Simulation summary

## Ni₆GeSb [P-6m2]
DFT (r2SCAN) results
rms electron velocity at the Fermi level: 4.35 10⁵ m/s
plasma frequency along the a axis: 3.44 eV
b-axis plasma energy ħω_p: 3.44 eV
plasma frequency for light polarized along c: 6.15 eV

## TaNb₂Au intermetallic [Cmmm]
DFT (r2SCAN) results
rms electron velocity at the Fermi level: 5.29 10⁵ m/s
plasma frequency along the a axis: 5.87 eV
b-axis plasma energy ħω_p: 5.40 eV
plasma frequency for light polarized along c: 4.56 eV

## yttrium bismuth telluride (Y₄Bi₃Te) [I4/mmm]
DFT (r2SCAN) results
rms electron velocity at the Fermi level: 7.09 10⁵ m/s
plasma frequency along the a axis: 3.34 eV
b-axis plasma energy ħω_p: 3.34 eV
plasma frequency for light polarized along c: 3.27 eV

## scandium zirconium nitride (ScZr₄N₄) [I4/m]
DFT (r2SCAN) results
rms electron velocity at the Fermi level: 4.65 10⁵ m/s
plasma frequency along the a axis: 3.53 eV
b-axis plasma energy ħω_p: 3.53 eV
plasma frequency for light polarized along c: 4.77 eV